Computed values

## initially clean m-HfO2(001) with 11.4 HCl/nm² adsorbed (rearranged structure), 1.05 nm² surface cell
rev-vdW-DF2//r2SCAN+rVV10 results
remark: a rebuilt layer, which a real surface needn't reach
E_vac(modified) − E_vac(unmodified), each relative to the potential deep in the slab: 0.25 eV

## clean Ru(0001) surface, reaction [C4H7O]* + Ru(tmm)(CO)3 → [C4H7O]Ru(tmm)(CO)2* + CO (Ru(tmm)(CO)3 = tricarbonyl(trimethylenemethane)ruthenium) at a full inhibitor layer of butanal (bound by butanal → C4H7O* + ½ H2; 3.8 per nm²), less one molecule per cell,, 1.57 nm² supercell
optB88-vdW//r2SCAN+rVV10 results
remark: not checked against measurements; the separated products may be too high
energy of the separated products relative to the separated reactants: 0.04 eV

## gas-phase dissociation Ta(allyl)Cl4 → Ta(allyl)Cl3 + Cl
ωB97M-V//ωB97X-D3(BJ) results
remark: not checked against measurements
BDE at 0 K: 3.29 eV

## InGaZnO4 with an amorphous structure, O atom (neighbours Ga at 1.85 Å (which has 4 O), In at 2.12 Å (5 O), In at 2.19 Å (4 O); 3.22 Å from the defect) at an O vacancy (charge +1; the missing O was bonded to 1 In and 3 Zn; nearest metals Zn at 1.9 Å, Zn at 2.0 Å, In at 2.2 Å, Zn at 2.4 Å and Ga at 3.4 Å)
r2SCAN meta-GGA results
remark: a learned potential made the glass; it may ionize in a larger cell; this form is never the stable one in HSE06
s-orbital spin population in the atom's PAW sphere: 0.011 electrons
p-projected spin density integrated over the atomic PAW sphere: 0.037 electrons

## the gas-phase reaction GeEt4 + HF → GeEt3F + C2H6
CCSD(T)//PBE0-D3(BJ) results
reaction enthalpy ΔHr at T = 298 K: -88.1 kJ mol⁻¹

## amorphous In-Ga-O with In:Ga = 3:1, O atom (bonded to 3 In and 1 Ga; 3.87 Å from the defect) at interstitial H (charge +1; as a hydroxyl; nearest metals In at 2.6 Å, In at 2.7 Å, In at 2.8 Å, Ga at 2.9 Å and In at 3.5 Å)
r2SCAN meta-GGA results
remark: not checked against measurements; a learned potential made the glass; without the cell's charged background, about 0.2 eV higher per unit of positive charge; with the core hole its sign may differ
ΔEB(O 1s, initial state) with respect to the pristine-film O average: 0.59 eV
initial-state O 1s core-level binding energy shift relative to the same atom in the defect-free structure: 0.05 eV

## Mo deposition on an Mo(110) substrate by thermal ALD with sequential exposures to MoOF4 and then (CH3)3CNH2, doses: 10 Pa for 2 s then 100 Pa for 10 s, with 5 s purges
a mean-field microkinetic model on optB88-vdW//rev-vdW-DF2 (worse than guessing on published processes) results
remark: this model missed its lab check; saturation is unsure, as dense layers rebuild the surface; no growth of Mo, with solid MoO2 favoured; that may be false, as this functional puts deposition too far uphill
net growth per cycle of molybdenum at a deposition temperature of 100 °C: 0.00 atoms/nm²
net growth per cycle of molybdenum at a deposition temperature of 200 °C: 0.00 atoms/nm²
net growth per cycle of molybdenum at a deposition temperature of 300 °C: 0.00 atoms/nm²
net growth per cycle of molybdenum at a deposition temperature of 400 °C: 0.00 atoms/nm²

## 4H-SiC (space group P63mc), Si on C's site next to interstitial O, 4H polytype, charge +2, on the C site with 4 Si at 1.88 to 1.90 Å, atom: C with 5 Si at 1.94 to 2.21 Å, 2.0 Å from the defect
HSE06 ΔSCF on r2SCAN geometries results
remark: such values missed their lab check
C 1s binding energy shift with respect to the corresponding site in the pristine bulk: 2.17 eV
ΔEB(C 1s) relative to the perfect-crystal C site average: 2.15 eV